First-principles data

When the Bi_{i}[0] defect in Au3InSnBi in R3, No. 146 (24-atom cell, from the pure elements) is calculated with r²SCAN+D3(BJ)-ATM (remark: doubtful: the cells may differ in a second way, such as a distortion that only some of them made, so their differences needn't come from the stated change), the defect formation enthalpy ΔH_f is 0.51 eV.

We ran r2SCAN on Pd13Pt2Au18 in P1, No. 1 (close pair) and found that its electronic density of states near the Fermi level (within about 0.4 eV) is 0.680 states/eV per atom.

We ran PBEsol on a (100) film of BaMnN3 (about 8 Å thick (on the ordered crystal's own axes)) and found that its work function φ is 3.76 eV.

When a (100) film of BaNiO2 (about 14 Å thick) is calculated with HSE06, the theoretical bandgap is 1.54 eV.

We ran MS-PBEl on a neutral C vacancy in LaAl2C2 in P-3m1 (30-atom cell, from the pure elements) (remark: doubtful: it includes the strain energy of another functional's geometry) and found that its defect formation enthalpy ΔH_f is 1.68 eV.

When the Cd_{In} defect in InGa5S6 in P3m1, No. 156 (1 in 4) is calculated with vdW-DF-cx (remark: doubtful: it includes the strain energy of another functional's geometry), the ΔE_sub is 1.27 eV.

When a neutral Rh vacancy (11-fold site) in YRh4Ga2Al in R-3m (32-atom cell, from the pure elements) is calculated with PBEsol, the defect formation enthalpy ΔH_f is 1.05 eV.

We ran SevenNet-0 (machine-learned potential) on MgAuBiTe3 in P21/m and found that its volume per atom is 30.8 Å3/atom.